Simulation summary

Task: estimate the rigid-ion Morse (force field) result for anatase-type SnO2.
Answer: ΔE (vs. Pbcn phase) 77.00 meV per atom

Task: estimate the N12 result for anatase-type ZrO2 (space group I41/amd).
Answer: ΔE (vs. Pbcn phase) -17.62 meV per atom

Q: What does MS0 give for cubic CSe2 (space group Pa-3, #205) (remark: doubtful: it includes the strain energy of another functional's geometry)?
A: The ΔE (vs. Pbcn phase) is -6.96 meV per atom.

Task: estimate the PBEsol+U result for cubic TiO2 (space group Fm-3m, #225) (remark: doubtful: it includes the strain energy of another functional's geometry).
Answer: ΔE (vs. Pbcn phase) 210.4 meV per atom

Task: estimate the r²SCAN result for CO2 (space group P42/mnm) (started as P42/mnm) (remark: doubtful: it includes the strain energy of another functional's geometry).
Answer: ΔE (vs. Pbcn phase) -3.56 meV per atom